Calculations on Si₂CGe (Cm) with PBEsol+D3(BJ) yield a calculated band gap of 0.0 eV.

Calculations on trisodium phosphate (Na₃PO₄) (I4̄2m) with DFT (PBEsol) (remark: doubtful) yield a harmonic average of the effective mass of holes over crystal directions of 6.800 m0.

Calculations on Hf₄N₅ (C2/m) with DFT (PBEsol) yield a calculated band gap of 0.0 eV.

Calculations on Zr2WGe6 (C222) with hybrid DFT (HSE06) yield a density of electronic states g(E) within roughly 0.2 eV on either side of the Fermi level of 0.200 states/eV per atom.

Calculations on Ta4VMn5 (P4/mmm) with DFT (PBEsol) (remark: without LO-TO splitting) yield a maximum zone-center phonon frequency (no LO-TO splitting) of 342 cm-1.

With DFT (r2SCAN), we obtain for ZrPt2In (P42/mmc) a formation energy of -0.8 eV per atom.

Calculations on GeTe₃ (P2₁/m) with DFT-LDA (remark: doubtful: it includes the strain energy of another functional's geometry) yield a formation energy of 0.0 eV per atom.

Calculations on La4WAs2Te (P2/m) with DFT (PBEsol) yield a lowest optical phonon frequency at Γ (imaginary shown as negative) of -25.81 cm-1.

Calculations on SnIn₇Ba₂ (P4̄m2) with v2-sregTM yield a density of electronic states g(E) within roughly 0.2 eV on either side of the Fermi level of 0.295 states/eV per atom.

Calculations on VTi₃O₈ (Immm) (-1.5% biaxial strain in the (100) plane) with DFT (PBEsol) yield a magnetic moment of 0.1 μB/atom.

Calculations on Al₂CuNi₃ (P3m1) with MS-PBEl (remark: doubtful: it includes the strain energy of another functional's geometry) yield a formation energy of -0.2 eV per atom.

Calculations on NiMn₄Ta₅ (P4/mmm) with DFT (r2SCAN) yield a density of electronic states g(E) within roughly 0.2 eV on either side of the Fermi level of 0.594 states/eV per atom, a modulus of rigidity (Hill average) of 101.7 GPa, an E_VRH of 268.2 GPa, an elastic stiffness c11 of 433.3 GPa, an elastic stiffness c12 of 140.9 GPa and an elastic stiffness c13 of 173.6 GPa.